Simulation summary

r2SCAN gives tetragonal MgNb₂Ir₃ intermetallic (P4/mmm, no. 123) a calculated electronic band gap of 0.00 eV.

HSE06 gives the (101̄0) surface of rhombohedral PdNi₃ intermetallic (R3̄m, no. 166) (thickness t = 3.7 Å) a calculated electronic band gap of 0.00 eV.

HSE06 gives the (110) surface of monoclinic Pt₂Ni₅Ga₂ intermetallic (C2/m, no. 12) (thickness t = 10.1 Å) a calculated electronic band gap of 0.00 eV.

HSE06 gives the (101) surface of InGa2Te4 (I-42m) (10.9 Å film) a calculated electronic band gap of 0.31 eV.

HSE06 predicts that a (101) slab of Ag₂Cu₃ intermetallic (t ≈ 8 Å, outermost Ag atoms replaced with Ir) has a calculated electronic band gap of 0.00 eV.

B3PW91 predicts that orthorhombic ordered Na₀.₅Li₀.₅HSe (Pnn2, no. 34) has a calculated electronic band gap of 4.19 eV.

HISS predicts that the (0001) surface of Mg4NiCu2 (R-3m) (14.0 Å film) has a calculated electronic band gap of 0.00 eV.

r2SCAN gives the (010) surface of monoclinic magnesium mercury selenide Mg₂HgSe₃ (Cc, no. 9) (thickness t = 19.1 Å) a calculated electronic band gap of 1.94 eV.

PBEsol gives the (001) surface of orthorhombic CaNbO₃ (thickness t = 10.9 Å) a calculated electronic band gap of 0.00 eV.

HSE06 gives the (010) surface of monoclinic Y₆SbTe₃S₂ (C2/m, no. 12) (thickness t = 18.5 Å) a calculated electronic band gap of 0.00 eV.

r2SCAN+D3(BJ) gives an atomically thin sheet of tetragonal ordered YOBr₀.₅I₀.₅ (P4mm, no. 99) (thickness of 2 layers) a calculated electronic band gap of 3.94 eV.

GAM gives the (101̄0) surface of hexagonal MgYPd intermetallic (P6̄2m, no. 189) (thickness t = 6.4 Å) a calculated electronic band gap of 0.00 eV.